PET-OMat-S (machine-learned potential) run on Co7Rh in Fm-3m, cubic finished: formation energy per atom = 0.04 eV per atom
DFT (r2SCAN) run on GaInAu2Te4 in I-4, tetragonal, P = 8 GPa finished: a-axis lattice constant = 6.105 Å, unit-cell parameter c = 12.10 Å, calculated density = 8.019 g/cm3, average nearest-neighbour interatomic distance = 2.595 Å, average Au-site bond length (4 nearest neighbors) = 2.638 Å
r2SCAN+D3(BJ) run on Pt2SnHfSe8 in P2/m, monoclinic, uniaxially strained by +1.2% along [100] (remark: without LO-TO splitting) finished: highest optical phonon frequency at Γ = 239 cm^-1
MS2 run on Zr3MgP in Pm-3m, cubic (remark: doubtful: it includes the strain energy of another functional's geometry) finished: formation energy per atom = -0.36 eV per atom
MACE-MPA-0+D3(BJ) (machine-learned potential) run on AuK5O2S in P4/mmm, tetragonal finished: elastic stiffness constant C44 = 5.14 GPa, ν_H = 0.325, polycrystalline longitudinal elastic wave velocity v_l = 3.688 km/s, polycrystalline shear wave velocity = 1.878 km/s, θ_D^el = 208.7 K
PBE0@PBE run on AlGaSb2 in P3m1, trigonal finished: calculated lowest direct bandgap = 1.408 eV
DFT-PBEsol run on RbIO3 in Pmn21, orthorhombic, using the CsIO3 cell parameters finished: median optical transition energy = 6.920 eV
HSE06+D3(BJ) run on rhombohedral Bi2Te3 in R-3m, +3% uniaxial strain along [11-20], other dimensions held finished: calculated bandgap energy = 0.52 eV [measured: unstrained Bi2Te3 (rhombohedral, R-3m): band gap = 0.14 eV]
DFT (LDA) run on CdZn2HgSSe3 in Cm, monoclinic finished: average volume per atom = 24.0 Å^3/atom
DFT (r2SCAN) run on In4AsPSb2 in I-4, tetragonal, uniaxially strained by +2% along [001] finished: average volume per atom = 31.1 Å^3/atom
hybrid DFT (HSE06) run on Al3Ga3P2Sb4 in P3m1, trigonal, uniaxially strained by -1.5% along [11-20] finished: calculated bandgap energy = 0.18 eV
DFT (r2SCAN) run on AlB2-type VB2, uniaxially strained by -1.5% along [0001] finished: density of states within about 0.2 eV of the Fermi energy = 0.373 states/eV per atom, ⟨v_F⟩ = 5.210 10⁵ m/s, energy relative to the unstrained structure = 2.632 meV atom⁻¹, applied uniaxial stress (σ > 0 for tension) = -7.327 GPa
DFT-PBEsol run on InTlRbCsTe2 in Pm, monoclinic (remark: doubtful: two programs disagree under PBEsol) finished: electron band mass = 0.64 m_0
DFT-PBEsol run on AlScAg2O4 in P-6m2, hexagonal, 2/2 superlattice finished: mean electronic dielectric constant ε_∞ = 6.055, orientation-averaged phonon thermal conductivity at 300 K = 17.27 W m-1 K-1, κ_L perpendicular to c at 300 K = 16.02 W m-1 K-1, κ_ph ∥ c at 300 K = 19.79 W m-1 K-1, average κ_L at 300 K (isotopically pure) = 17.37 W m-1 K-1, n_∞ (orientational average) = 2.461
hybrid DFT (HSE06) run on Mn3MoGe2C2 in P3m1, trigonal (remark: doubtful: the cell isn't fully relaxed) finished: average volume per atom = 12.9 Å^3/atom
r2SCAN+D3(BJ) run on SrO2 in Pa-3, cubic finished: formation energy per atom = -2.04 eV per atom [measured: SrO2 (I4/mmm): formation enthalpy = -153.6 kcal/mol, or -2.22 eV/atom (298 K)]